Computed values

| compound | system | functional | remark | result |
|---|---|---|---|---|
| a-InGaO (In:Ga = 2:1) | 48 In atoms, undefected host, quenched structure no. 5 | r2SCAN meta-GGA | not checked against measurements; a learned potential made the glass | In 1s XPS binding energy shift from the all-In average (initial-state approximation, mean of the 15 sites coordinated to 5 O) 0.16 eV; In 1s XPS binding energy shift from the all-In average (initial-state approximation, mean of the 29 sites coordinated to 6 O) -0.07 eV; In 1s XPS binding energy shift from the all-In average (initial-state approximation, mean of the 3 sites coordinated to 7 O) -0.14 eV |
| a-InZnO (In:Zn = 1:5) | 12 In atoms, undefected host, quenched structure no. 5 | r2SCAN meta-GGA | not checked against measurements; a learned potential made the glass | In 1s XPS binding energy shift from the all-In average (initial-state approximation, mean of the 3 sites coordinated to 5 O) 0.13 eV; In 1s XPS binding energy shift from the all-In average (initial-state approximation, mean of the 7 sites coordinated to 6 O) -0.16 eV |